Simulation summary

DFT-r2SCAN run on AlNb2Ru4Ti [R-3m], neutral V_Ti, 32-atom cell finished: mean outward relaxation of the nearest neighbours around the defect = 0.007 Å, largest host-atom relaxation distance = 0.062 Å
DFT-r2SCAN run on Ru2WZn [Fm-3m], neutral V_W, 32-atom cell finished: mean outward relaxation of the nearest neighbours around the defect = 0.013 Å, largest host-atom relaxation distance = 0.045 Å
DFT-r2SCAN run on AuCaZn3 [C2/c], neutral V_Ca, 30-atom cell finished: mean outward relaxation of the nearest neighbours around the defect = -0.330 Å, largest host-atom relaxation distance = 1.573 Å
DFT-r2SCAN run on Al3GaIn2N6 [R3], neutral V_In (site 1 of 2), 48-atom cell finished: mean outward relaxation of the nearest neighbours around the defect = 0.030 Å, largest host-atom relaxation distance = 0.161 Å